Calculated properties

crystal  method  remark  result
P63/mmc BN(0001) on P4/nmm AcOCl(001)  r2SCAN+rVV10  -  W_sep 0.256 J/m^2; shortest nearest-neighbour distance across the interface 3.25 angstrom; interface dipole -0.217 eV
R-3c Al2O3(01-12) with a Pnma Mg2SiO4(010) overlayer  r2SCAN+rVV10  -  W_sep 2.11 J/m^2; shortest nearest-neighbour distance across the interface 1.81 angstrom; interface dipole -0.0524 eV
Fm-3m Ag(100) on Im-3 IrP3(100)  r2SCAN+rVV10  this method failed a lab check: work of separation  W_sep 1.65 J/m^2
Pnma PtSi(100) on Fm-3m MgO(100), fit 2  r2SCAN+rVV10  this method failed a lab check: work of separation  W_sep 1.28 J/m^2
Fm-3m TiN(100) on Fm-3m KCl(100)  r2SCAN+rVV10  this method failed a lab check: work of separation  W_sep 0.335 J/m^2
P4_2/n Zr3Ge(110) with a P4_2/mnm RuO2(100) overlayer  r2SCAN+rVV10  -  W_sep 8.78 J/m^2; shortest nearest-neighbour distance across the interface 2.00 angstrom; contact potential 2.02 eV
P4mm BaTiO3(110) on R-3m Bi2Se3(0001)  r2SCAN+rVV10  -  W_sep 0.298 J/m^2; shortest nearest-neighbour distance across the interface 2.76 angstrom; interface dipole -0.0914 eV
Fm-3m RbBr(110) with a P6_3/mmc MoS2(0001) overlayer  r2SCAN+rVV10  -  W_sep 0.221 J/m^2; shortest nearest-neighbour distance across the interface 3.37 angstrom; interface dipole 0.309 eV
Fm-3m Au(111) on F-43m AlSb(111)A, fit 2  r2SCAN+rVV10  this method failed a lab check: work of separation  W_sep 1.37 J/m^2
Fm-3m K2Te(110) on P-4m2 AlGaAs2(100) [zincblende (110)]  r2SCAN+rVV10  -  W_sep 0.584 J/m^2; shortest nearest-neighbour distance across the interface 2.82 angstrom; interface dipole -2.39 eV
I4/mmm Mn2Au(110) with a Fm-3m Pt(111) overlayer  r2SCAN+rVV10  -  W_sep 4.41 J/m^2; shortest nearest-neighbour distance across the interface 2.63 angstrom; contact potential 1.17 eV
Fm-3m LiCl(100) with a P4_132 Ta3Al2C(100) overlayer  r2SCAN+rVV10  this method failed a lab check: work of separation  W_sep 0.714 J/m^2
Fm-3m K2Te(111) with a R-3m PtCoO2(0001) overlayer  r2SCAN+rVV10  this method failed a lab check: work of separation  W_sep 1.63 J/m^2
I4/mcm Ta2B(001) with a Fm-3m TiN(100) overlayer  r2SCAN+rVV10  -  W_sep 3.39 J/m^2; shortest nearest-neighbour distance across the interface 2.28 angstrom; contact potential -2.25 eV
Mo(110) in contact with Nb2O5(110) (B-type pentoxide structure)  r2SCAN+rVV10  this method failed a lab check: a work of adhesion's change between two substrates  W_sep 1.87 J/m^2; adhesion energy W_ad (capped at twice the metal's surface energy) 1.87 J/m^2; contact angle θ 117 °
R-3m RbNdS2(10-14) on R-3m RbHoSe2(10-14)  r2SCAN+rVV10  -  W_sep 0.960 J/m^2; shortest nearest-neighbour distance across the interface 2.77 angstrom; interface dipole -0.476 eV